DFT results

Calculations on the (11-20) 9R-zinc sulphide surface (5.6 Å thick film) with LDA yield a surface energy per unit area of 0.7 J m⁻².